compound	space group	case	theory	result
Co3Fe	R-3m, rhombohedral	V_{Co}^× defect (next to 12 Co), 36-atom host supercell	PBEsol	density of states within about 0.4 eV of the Fermi level 1.257 states/eV per atom; spin polarisation near the Fermi level -39.57 %; net spin moment of the cell 62.96 μB; largest spin moment on one atom 2.254 μB
Hf4S3Se3Te2	P1, triclinic	Se_{S}^× defect (site 1 of 3), 24-atom host supercell	v2-sregTM	density of states within about 0.4 eV of the Fermi level 0.164 states/eV per atom
BaCaGa2Si2	P6_3/mmc, hexagonal	Si_{Ga}^× defect, 36-atom host supercell	PBEsol	density of states within about 0.4 eV of the Fermi level 0.350 states/eV per atom
corundum-type O3Ti2	-	-	r2SCAN	density of states within about 0.4 eV of the Fermi level 0.544 states/eV per atom